Simulation summary

Compound	Case	Theory	Remark	log10 of the site-normalized forward reaction rate in s⁻¹ at 250 °C, treating the reaction as irreversible
clean TiN(100)	reaction Ru(tmm)(CO)3 → Ru(tmm)(CO)2* + CO* (Ru(tmm)(CO)3 = tricarbonyl(trimethylenemethane)ruthenium) at a full inhibitor layer of dichlorodimethylsilane (bound by SiMe2Cl2 → SiC2H6Cl* + Cl*; 1.7 per nm²), 1.78 nm² cell, gas at 10 Pa	transition-state theory on optB88-vdW//r2SCAN+rVV10	not checked against measurements; a higher saddle may lie on the way; its electronic state is in doubt; no saddle was found; the products lie above the transition state; with estimated vibrations	2.1